Simulation summary

Calculations on a W atom (in C12H31N4W; bonded to 4 N, and to O of the surface) of reacted W(NtBu)2(NMe2)2 (turned into C12H31N4W (with H from the slab, on O)) on α-quartz SiO2(0001) with 9.7 geminal silanols per nm² (coverage 0.70 per nm²) with PBEsol ΔSCF on r²SCAN+rVV10 geometries (remark: not checked against measurements; other products may be lower; less sure for a transition metal in a compound) yield a core-level W 4f7/2 binding-energy shift (relative to W bonded to 4 N in gaseous W(NtBu)2(NMe2)2) of 0.46 eV. Calculations on gaseous OsI4 (name: osmium tetraiodide) with ωB97M-V//ωB97X-D3(BJ) (remark: not checked against measurements; the ion may have a lower form) yield an adiabatic ionization energy of 8.30 eV. Calculations on a surface O atom (bonded to Ru, and to Ti of the adsorbate; 0.9 Å above the adsorbate-free surface's top heavy atom) beside reacted TiI4 (split into ITi (on O and Ru) and 3 × I (on Ru)) on O-precovered Ru(0001) (0.25 ML, hcp sites, 2×2) (surface coverage 0.99 nm⁻²) with r²SCAN on r²SCAN+rVV10 geometries (remark: other products may be lower) yield a Bader effective charge of oxygen in the ground state of -0.97 e and a Bader charge of O with the core hole (hole charge included) of -0.67 e. Calculations on substitutional tantalum on the gallium site in zinc-blende GaP in F-43m (charge q = 0, 2S = 2, n_def = 1×10²⁰ cm⁻³) with HSE06 (partly with r²SCAN force constants) + T-matrix and Boltzmann transport (remark: the same calculation in r2SCAN missed its lab check; leaves out scattering by the defect's spin or reorientation; from a small supercell, whose images affect the defect strongly) yield a phonon thermal conductivity at 300 K with the defect's mass mismatch but unchanged force constants of 39.4 W m⁻¹ K⁻¹ and a lattice thermal conductivity κL at 300 K including only the force-constant perturbation of the defect of 69.2 W m⁻¹ K⁻¹. With r²SCAN-D4//ωB97X-D3(BJ), we obtain for the dipolar dissociation (DD) channel e⁻ + CrCl₃ → Cl⁻ + [CrCl₂]⁺ + e⁻ (gas phase) (remark: not checked against measurements) a thermochemical onset at 0 K of 9.05 eV. Calculations on a hydroxyl's H at interstitial H (charge -1; with two electrons trapped on metals) in amorphous phase of In-Ga-Zn-O with 2:2:1 cation stoichiometry with r2SCAN (remark: such values missed their lab check, which had only other elements; a learned potential made the glass; some sites may ionize in a larger cell; some sites aren't minima in HSE06; some sites include a lasting rearrangement of the glass; most sites are probably less stable than at charge +1) yield a ²H C_Q magnitude (mean of the 5 sites on O bonded to 2 In and 1 Zn) of 0.233 MHz, a size of the quadrupole coupling C_Q of ²H (mean over the 6 sites where its O is bonded to 3 In) of 0.218 MHz, a ²H C_Q magnitude (mean of the 4 sites on O bonded to 1 In and 1 Ga) of 0.248 MHz and a size of the quadrupole coupling C_Q of ²H (mean over the 4 sites where its O is bonded to 1 In, 1 Ga and 1 Zn) of 0.254 MHz. With r²SCAN+rVV10, we obtain for BCl3 adsorbed on amorphous Si₂N₂O (1.7 NH₂/nm², 3.4 OH/nm², 3.4 NH/nm²) (simulation cell cross-section 1.18 nm²) (remark: includes a surface proton's move; one patch of a glass that a learned potential made; the slab has a lower form) a shortest adsorbate–surface B–O distance (B of the adsorbate, O of the surface) of 1.38 Å, a shortest adsorbate–surface Cl–H distance (Cl of the adsorbate, H of the surface) of 2.11 Å, a relative lengthening of the molecule's most elongated B-Cl bond upon adsorption of 11 % and a net Bader charge of the adsorbed molecule of 0.01 e. Calculations on a C atom (in C4H10Al; bonded to 2 H, C and Al; C-C 1.54 Å, C-Al 1.99 Å) of reacted AlEt3 (split into C4H10Al (on O) and C2H5 (on Ga)) on pristine am-InGaZnO₄ surface (surface coverage 0.86 nm⁻²) with r²SCAN+rVV10 (remark: one small patch, and a learned potential made the glass; other products may be lower) yield a length of the C–H bond of 1.10 Å and a height relative to the topmost heavy atom of the surface before adsorption of 0.5 Å. With ωB97M-V//ωB97X-D3(BJ), we obtain for the gas-phase ion-pair formation e⁻ + ZrF(NMe2) → ZrF⁺ + NMe2⁻ + e⁻ (remark: not checked against measurements; a ground state's spin is unsure) a thermochemical onset at 0 K of 9.97 eV. Calculations on gaseous InCl3(AsH3) (name: (arsine)trichloroindium) with ωB97X-D3(BJ) yield a charge on the In atom from Hirshfeld population analysis (HPA) of 0.49 e, a Hirshfeld partial charge on each chlorine atom of -0.28 e and a Hirshfeld charge on the arsine ligand of 0.34 e. Calculations on Si on C's site near the interface of SiO2 on 4H-SiC(11-20) (6.8 Å into the 4H-SiC from interface 2, at a site bonded to 4 Si) with HSE06 (remark: one site in one model; shallow levels aren't counted) yield a lowest-formation-energy charge state with the Fermi level at the valence band edge of 4H-SiC of 1 e and a stable charge state at the CBM of 4H-SiC of 0.00 e. With PBEsol on HSE06 geometries, we obtain for substitutional silicon on the zirconium site in m-ZrO₂ (charge +1, spin 1/2, about C1 symmetry, nucleus: Zr with 7 O at 2.04 to 2.30 Å, 3.51 Å from the atom with the most spin) (remark: the isotropic part lacks core polarization) a ⁹¹Zr dipolar hyperfine term T (A∥ = a_iso + 2T) of -0.44 MHz.